DFT results

formula	space group	case	theory	computed band-gap energy [eV]
Li2TaNbO6	R3	+1.6% biaxial strain in the (0001) plane	LDA	3.45
InAlO3	R3c	under biaxial strain of +1.5% in the (0001) plane	PBE0@PBE	4.35
HfTiB4	P6/mmm	-	LAK	0.00
TiSi2C3	P3m1	+3% axial strain in the [0001] direction	HSE06	1.29